First-principles data

## Co2YSiP (I4mm, tetragonal), substitutional Fe on the Co site (FeCo), sublattice concentration 1/10
LDA results
remark: doubtful: it includes the strain energy of another functional's geometry
ΔE_sub: 0.07 eV

## plumboselite (Pb3SeO5), two-dimensional structure, N = 2 layers
HISS results
ionization potential: 6.26 eV